Simulation summary

## silicon nitride, Si PKA, β-Si₃N₄ crystal structure, CN = 4 (N), 182-atom box at 0 K, knocked away from a bond partner at ca. 3° to their bond axis, 68° from a direct hit on a bonded neighbour, inclined 87° to c, N atom 4.8 Å downrange at a lateral offset of 1.4 Å
RPBE molecular dynamics results
remark: not checked against measurements
threshold displacement energy (for any lasting damage): 34.2 eV

## clean alpha-Al₂O₃ (0001), etch step (*Br)2(*O)3AlBr → the surface without it + AlBr3(g) (AlBr3 leaving; once the site has reacted with 3 HBr), 1.37 nm² supercell
r²SCAN+rVV10 results
remark: other bonds change too
zero-point correction to the reaction energy (to the separated products): 0.00 eV

## gallium nitride, Sc on the Ga site complexed with a missing Ga atom, overall spin moment 2 μB when the defect charge is -1, 1 μB when it is -2
r²SCAN + one-dimensional multiphonon theory with HSE06 coupling results
remark: from an extrapolated curve; other routes probably dominate; such values missed their lab check badly, and real capture can be far faster
direct multiphonon capture cross-section at 300 K (hole capture at charge -2): 1.6e-18 cm²

## Si-terminated bare CoSi₂(111) surface (outermost trilayer Si-Co-Si), S atom (in F3S; bonded to 3 F, and to Co of the surface) of reacted SF6 (split into F3S (on Co) and 3 × F (on Si)), surface coverage 0.91 nm⁻²
r²SCAN ΔSCF on r²SCAN+rVV10 geometries results
remark: its lab check passed, but had no case like this; other products may be lower
core-level S 2p3/2 binding energy (from the Fermi level, calibrated to one measured line): 167.51 eV

## the reaction BH3* → BH2* + H* on Mo(110) precovered with 10.7 O per nm², 1.12 nm² cell
harmonic transition-state theory on optB88-vdW//rev-vdW-DF2 results
remark: the same calculation in rev-vdW-DF2 missed its lab check on clean surfaces' barriers; the layer rearranges into a higher form than its reference, and a lower one may exist; the layer rearranges into a lower form than its reference; the layer has a lower arrangement that the search missed; the barrier may be far too high, as the path may not begin at the reactant's lowest pose; the barrier may be too low, as DFT didn't follow the whole path
log10 of the backward rate constant in s⁻¹ (300 °C, per site at unit coverages): 3.8

## elementary step HCO* + * → CH* + O* on Ru(101̄5)
optB88-vdW//rev-vdW-DF2 results
remark: the same calculation in rev-vdW-DF2 missed its lab check
activation barrier from the adsorbed reactant: 0.46 eV

## amorphous In-Ga-Zn oxide (In:Ga:Zn = 1:3:6), O atom (neighbours Zn at 1.86 Å (which has 3 O), Ga at 1.89 Å (4 O), Zn at 1.95 Å (3 O), Zn at 2.17 Å (3 O); 2.7 Å from the defect) at an O vacancy (charge 0; the missing O was bonded to 1 Ga and 2 Zn; nearest metals Zn at 1.6 Å, Ga at 1.6 Å, Zn at 2.2 Å, Zn at 2.6 Å and Ga at 3.3 Å)
HSE06 ΔSCF on r²SCAN geometries results
remark: not checked against measurements; a learned potential made the glass
core-level O 1s binding-energy shift (relative to its element's mean in the defect-free film): 0.55 eV

## amorphous indium gallium oxide with an atomic In:Ga ratio of 1:1, O atom (neighbours Ga at 1.85 Å (which has 4 O), In at 2.04 Å (4 O), In at 2.14 Å (6 O); H at 2.26 Å; 2.26 Å from the defect) at interstitial H (charge -1; as H on metal; nearest metals Ga at 1.5 Å, In at 1.9 Å, In at 3.1 Å, Ga at 3.2 Å and Ga at 3.2 Å)
r2SCAN results
remark: such values missed their lab check; a learned potential made the glass; usually not the lowest form at this charge
quadrupole coupling C_Q of ¹⁷O: 3.43 MHz
field-gradient asymmetry η: 0.85

## SiHMe3 adsorbed on α-cristobalite SiO2(101) with 2.4 OSiMe3 and 2.4 OH per nm², adsorbed without dissociation, 0.61/nm²
ωB97M-V//r²SCAN+rVV10 results
remark: not checked against measurements; distant slab atoms move, so it may depend on the cell's size; one of several forms of this termination
adsorption energy (negative if bound): -0.45 eV

## the reaction CH2CHC* → CHCHC* + H* on Al-terminated Al3Ti(110)
harmonic transition-state theory on rev-vdW-DF2 results
remark: this method missed its lab check on barriers
log10 of the forward rate constant in s⁻¹ (200 °C): 1.4
log10 of the forward rate constant in s⁻¹ (300 °C): 3.6
log10 of the forward rate constant in s⁻¹ (400 °C): 5.1
log10 of the backward rate constant in s⁻¹ (300 °C, per site at unit coverages): 4.7

## stepped Ir(211) with one Ir atom at a depth of 2.2 Å replaced by As
rev-vdW-DF2 results
remark: this method missed its lab check on pure metals
substitution energy (As taken from gaseous AsH3 minus 3/2 H2, Ir returned to solid Ir): 0.26 eV
segregation energy (from the like site 4.6 Å deep, negative if this site is favored): -0.49 eV

## a bilayer of H-WSTe (Te-W-S from the bottom) on WSe2 sliding from AbA BcB to AbA CaC stacking, sites lettered from the bottom, anions in capitals, strained to a common lattice
LDA results
remark: not checked against measurements
peak interlayer shear stress (out of AbA CaC stacking): 620 MPa

## sinoite (disilicon dinitride oxide), S on the O site
DD-RSH-CAM results
distance from the S atom to its nearest neighbour, N (charge +2): 1.86 Å
displacement of the S atom from the lattice site (charge +2): 1.29 Å
distance from the S atom to its nearest neighbour, Si (charge +1): 2.17 Å
displacement of the S atom from the lattice site (charge +1): 0.81 Å
distance from the S atom to its nearest neighbour, Si (charge 0): 2.08 Å
displacement of the S atom from the lattice site (charge 0): 0.77 Å

## gaseous Co(MeCp)(CO)⁺, cation of: carbonyl(methylcyclopentadienyl)cobalt
ωB97M-V//ωB97X-D3(BJ) results
remark: a ground state's spin is unsure
ground-state spin multiplicity: 4

## H-passivated Si(100)-2×1 with each dimer atom bonded to one H, Si2H6 adsorbed, 1.18 nm² surface unit cell
HSE06-D3(BJ)//r²SCAN+rVV10 results
remark: not checked against measurements
molecular adsorption energy (negative if bound): -0.53 eV

## H-covered Ge(001)-2×1, with one As atom as the first atom's partner in its dimer, reaction H* + H* → H2(g) (recombinative desorption) at neighbouring atoms of two dimers in one row (Ge-H and Ge-H), no H on As, 2.56 nm² cell
HSE06-D3(BJ)//r²SCAN+rVV10 results
remark: r2SCAN+rVV10 missed its lab check on barriers
activation barrier: 1.71 eV
reverse barrier (from the adsorbed products): 0.25 eV

## amorphous gallium zinc oxide with an atomic Ga:Zn ratio of 1:2, O atom (bonded to 2 Ga and 1 Zn; to 2 Ga and 2 Zn without the defect; 2.34 Å from the defect) at interstitial H (charge +1; as a hydroxyl; nearest metals Zn at 2.5 Å, Zn at 2.5 Å, Zn at 2.7 Å, Zn at 2.9 Å and Zn at 3.2 Å)
r2SCAN results
remark: such values missed their lab check; a learned potential made the glass; includes a lasting rearrangement of the glass; the sign means little, as η is near 1
quadrupole coupling C_Q of ¹⁷O: -3.52 MHz
field-gradient asymmetry η: 0.96

## gaseous SiH3(NiPr2), name: (diisopropylamino)silane (DIPAS)
ωB97M-V without VV10//ωB97X-D3(BJ) results
dipole moment: 1.35 D

## the reaction SiN(C(CH3)(NCH3))(CH3)* → Me-amd* + Si* on Sc/Si-terminated ScSi(010) (axes c < a < b), Me-amd: N,N'-dimethylacetamidinate
r²SCAN+rVV10//rev-vdW-DF2 results
remark: the same calculation in rev-vdW-DF2 missed its lab check; the program warned about an electronic state
activation barrier from the adsorbed reactant: 0.11 eV

## InGaZnO4 (R3m) with B on 25% of the In sites (3.1×10²¹ cm⁻³), crystal with Ga and Zn in separate layers, periodic array of neutral dopants, at the undoped r2SCAN lattice, site symmetry m, no spin-orbit coupling
TASK on r²SCAN geometries results
remark: not checked against measurements; the host is distorted throughout the cell
dopant scattering potential for electrons (rms matrix element times cell volume, between states 1.12 Å⁻¹ apart and 2.69 eV from the band edge): 22 eV Å³

## amorphous In-Ga-Zn oxide (In:Ga:Zn = 4:2:3), O atom (bonded to 1 Ga and 3 Zn; 3.26 Å from the defect) at interstitial H (charge +1; as a hydroxyl; nearest metals Zn at 2.3 Å, Zn at 2.4 Å, In at 2.7 Å, In at 2.8 Å and Ga at 2.9 Å)
r2SCAN results
remark: not checked against measurements; a learned potential made the glass; the structure isn't a minimum in HSE06; includes a lasting rearrangement of the glass; without the cell's charged background, about 0.2 eV higher per unit of positive charge; with the core hole its sign may differ
initial-state O 1s binding-energy shift (relative to its element's mean in the defect-free film): 0.19 eV
initial-state O 1s binding-energy shift (relative to the same atom without the defect): -0.05 eV

## non-crystalline TiO₂ with 4.1 surface OH groups per square nanometer, reaction Hf(NO3)4 → Hf(NO3)3* + NO3*, supercell area 1.46 nm², p_gas = 10 Pa
transition-state theory on optB88-vdW//r²SCAN+rVV10 results
remark: r2SCAN+rVV10 missed its lab check on sticking probabilities; a lower path may exist; one patch of a glass that a learned potential made
log10 of the rate constant of the reaction from the adsorbed state in s⁻¹ (250 °C): 6.3

## bare RuAl(110), C atom (in CH3; bonded to 3 H, and to 2 Ru and Al of the surface) of reacted ZnMe2 (split into CH3Zn (on Ru) and CH3 (on Al and Ru)), coverage 1.00 per nm²
PBEsol ΔSCF on r²SCAN+rVV10 geometries results
remark: its lab check passed, but had no case like this; other products may be lower
core-level C 1s binding energy (from the Fermi level, calibrated to one measured line): 284.16 eV

## reaction Co(acac)3(g) + 2 SiHCl3(g) + 3/2 H2(g) → CoSi(s) + SiCl4(g) + 6 C2H4(g) + 3 CO2(g) + 2 HCl(g), acac: acetylacetonate
rev-vdW-DF2 results
remark: this method missed its lab check, putting depositions too far uphill
electronic reaction energy: 4.40 eV
reaction free energy with each gas at 1 bar (200 °C): -1.52 eV
reaction free energy with each gas at 1 bar (300 °C): -2.69 eV
reaction free energy with each gas at 1 bar (400 °C): -3.83 eV

## Rh_6 on TiN(111) whose next N layer is fully replaced by NH, most stable configuration found, no reaction with the surface
r²SCAN+rVV10 results
remark: this method missed its lab check; rests on an intact structure that is metastable against reacting with the surface; an idealized termination
binding energy per atom against isolated adatoms (positive if bound): 1.09 eV
energy to detach one atom as an isolated adatom: 1.74 eV
energy per atom relative to the bulk metal: 2.42 eV
binding energy per atom against free atoms (positive if bound): 3.37 eV
energy to split into adsorbed clusters of 4 and 2 atoms: 3.09 eV
energy to split into adsorbed clusters of 3 and 3 atoms: 3.71 eV

## gas-phase reaction HfI4 + Si(NH2)4 → Hf(NHSi(NH2)3)I3 + HI, second reactant: a molecular model of an amino group; surface modeled: silicon nitride
ωB97X-D3(BJ) results
remark: the pair has a much lower bound form, so the molecule may stay on the site instead; the new group bends back onto the metal, which a surface may not allow
reaction entropy at 298 K and 1 bar: -9.1 J/(mol K)
zero-point contribution to the reaction enthalpy: -10.2 kJ/mol

## gas-phase dissociative electron attachment e⁻ + ZnMe(OMe) → ZnMe + OCH3⁻
CCSD(T)//ωB97X-D3(BJ) results
remark: not checked against measurements
thermochemical threshold energy at 0 K: 2.35 eV

## Mo3Si (Pm-3n), randomly placed Mo vacancies, 3.1 per 100 lattice sites, or 4% of the Mo sites
PBEsol results
density of states at the Fermi level: 0.50 states/(eV atom)

## carbon (Fd3̄m, no. 227), intrinsic stacking fault (ISF) on (111), repeat distance 47 Å
TASK on r²SCAN geometries results
remark: not checked against measurements; a shift away from the gap comes only from the repetition
computed band gap narrowing: 0.011 eV
valence band edge relative to the perfect crystal's: 0.048 eV
conduction band edge relative to the perfect crystal's: 0.036 eV

## amorphous InGaZnO₄ generated with a cooling rate of 270 K/ps, O atom (bonded to 1 In and 2 Ga; 2.63 Å from the defect) at an O vacancy holding one H (charge +1; as H on metal; the missing O was bonded to 2 In and 1 Zn; nearest metals Zn at 1.9 Å, In at 2.1 Å, In at 2.3 Å, Ga at 3.2 Å and Ga at 3.3 Å)
LAK on r²SCAN geometries results
remark: such values missed their lab check; a learned potential made the glass
quadrupole coupling C_Q of ¹⁷O: 4.83 MHz

## adsorbate-free Cu (111) facet, F atom (in F3Ge; bonded to Ge) of reacted GeF4 (split into F3Ge (on Cu) and F (on Cu)), surface coverage 1.14 nm⁻²
r²SCAN on r²SCAN+rVV10 geometries results
remark: other products may be lower
Bader charge of F (ground state): -0.69 e
Bader charge of F (with the core hole, counting its charge): 0.00 e
adsorbate's gain of Bader electrons with the core hole (which overstates the charge transfer): 0.57

## wz-GaN with a cation-site Sc concentration of 41.7%, single-domain (0001) epitaxial film, +3% biaxial strain, alloy modeled by one Ga₂₈Sc₂₀N₄₈ SQS
LDA results
remark: not checked against measurements
elastic constant C11: 261 GPa
elastic constant C12: 139 GPa
elastic constant C13: 125 GPa
elastic constant C33: 134 GPa
elastic constant C44: 93 GPa